Computed values

Within HSE06 hybrid DFT, a Ni interstitial defect in wurtzite gallium nitride (spin-polarized, total moment 1 μB at charge state +1 and 0 μB at charge state 0) (remark: such values missed their lab check) is found to have a relaxation energy in charge state +1, from the equilibrium geometry of charge state 0 of 0.89 eV, a S$_{HR}$ in charge state +1, from the geometry of charge state 0 of 34, an effective phonon energy ħΩ in charge state +1, along the +1/0 configuration coordinate of 23 meV, a relaxation energy in charge state 0, from the equilibrium geometry of charge state +1 of 0.75 eV, a S$_{HR}$ in charge state 0, from the geometry of charge state +1 of 26 and an effective phonon energy ħΩ in charge state 0, along the +1/0 configuration coordinate of 25 meV.
Br in place of one Mo atom 2.4 Å below the Si-terminated Mo3Si(110) surface was studied in r2SCAN+rVV10 on rescaled rev-vdW-DF2 geometries (remark: the same calculation in rev-vdW-DF2 missed its lab check on pure metals; metastable, as a structure with a displaced host atom lies over 1 eV lower), where its substitution energy ΔE$_{sub}$ (Br source: HBr gas minus 0.5 H$_2$, Mo sink: solid Mo) equals 5.23 eV and its segregation energy E$_{seg}$ with respect to the same type of site at a depth of 4.1 Å (negative if this site is favoured) equals 0.13 eV.
P on Si's site next to interstitial O in α-quartz SiO2 (P3221) (charge +1, atom: P with 4 O at 1.52 to 1.58 Å, part of the defect) was studied in r2SCAN ΔSCF (remark: such values missed their lab check, which had only other elements), where its P 2p core-level binding energy shift relative to substitutional P on the Si site in charge state +1 equals -0.17 eV, its initial-state term of ΔE$_B$(P 2p) (reference: P on the Si site, defect charge +1) equals -0.07 eV and its final-state contribution to the P 2p core-level shift relative to P on the Si site in charge state +1 equals -0.10 eV.
Within RPBE, substitutional Y in fcc copper (remark: the same calculation in PBEsol missed its lab check) is found to have an isotropic elastic dipole (positive for lattice expansion) of 13.8 eV.
Within HSE06 ΔSCF, a Si atom (bonded to 4 Si at 2.31 to 2.41 Å; 0.9 Å into the Si from the interface) in a stack of nitrided SiO$_2$ on (110) silicon (remark: atoms' shifts narrowly missed their lab check; one small model of the interface; the frozen core made Si's shifts 12% too large in test molecules) is found to have a Si 2p core-level shift with respect to the mean binding energy in the silicon interior of -0.18 eV.
Within r2SCAN molecular dynamics, one impact of a neutral 25 eV Ar atom on Mo(110), with half a layer of O in threefold hollows (2×1) (incident along the normal, aimed at a point 0.1 Å from the highest Mo atom, on a line that passes 1.77 Å from O 1.1 Å above the top and 1.78 Å from O 1.1 Å above the top, slab at 0 K, depths below the host's highest atom, negative above it) (remark: one trajectory, not a mean) is found to have a lattice kinetic energy of the slab at time 1.2 fs of 0.00 eV, a lattice kinetic energy of the slab at time 7.1 fs of 0.00 eV, a lattice kinetic energy of the slab at time 13 fs of 0.01 eV, a lattice kinetic energy of the slab at time 19.1 fs of 0.19 eV, a lattice kinetic energy of the slab at time 27.8 fs of 3.23 eV and a lattice kinetic energy of the slab at time 29.3 fs of 5.07 eV.
S substituting for Co at the coincidence interface of Si-terminated CoSi2(111) with N-terminated wurtzite AlN(000-1) (1 solute per 1.10 nm², 9:13 surface unit cell match, twist angle 13.9°, AlN strain 0.7% and 0.7%) was studied in r2SCAN meta-GGA (remark: not checked against measurements; an idealized interface, with no sites tried inside the AlN; the solute relaxes over 1 Å off that site), where its lowest segregation energy, referenced to a substitutional site in bulk CoSi$_2$ (negative values favour segregation) equals -0.80 eV.
Substitutional W on the Al site in α-aluminum oxide (R$\bar{3}$c) (charge-neutral, N↑ − N↓ = 3) was studied in r2SCAN + T-matrix (remark: not checked against measurements; leaves out scattering by the defect's spin or reorientation), where its frequency of resonant phonon scattering equals 3.9 THz.